{"compound": "Ca3N2", "space_group": "P-3m1, #164", "method": "DFT-PBEsol", "mean atomic volume [Å³/atom]": 16.9}
{"compound": "La3LuSc2O9", "space_group": "P3m1, #156", "system": "-3% biaxial strain in the (0001) plane", "method": "hybrid DFT (HSE06)", "strain perpendicular to the (0001) plane [%]": 3.519}